Computed values

compound & symmetry & method & result \\
\hline
Zr$_3$Zn & I4/mmm, no. 139 & r2SCAN meta-GGA & coherence length without defects in r2SCAN 1687 nm; London penetration depth without defects in r2SCAN 74 nm; product of λ and the phonons' mean square energy in r2SCAN 99 meV²; logarithmic mean energy of the phonons that couple in r2SCAN 14.0 meV \\
CaHfPt$_2$As$_2$ & P6$_3$/mmc, no. 194 & r2SCAN meta-GGA & coherence length without defects in r2SCAN 697 nm; London penetration depth without defects 70 nm; product of λ and the phonons' mean square energy in r2SCAN 91 meV²; logarithmic mean energy of the phonons that couple in r2SCAN 10.9 meV \\
Rh$_3$BiH & Pm$\bar{3}$m, no. 221 & r2SCAN meta-GGA & coherence length without defects in r2SCAN 473 nm; London penetration depth without defects in r2SCAN 70 nm; product of λ and the phonons' mean square energy in r2SCAN 220 meV²; logarithmic mean energy of the phonons that couple 15.0 meV \\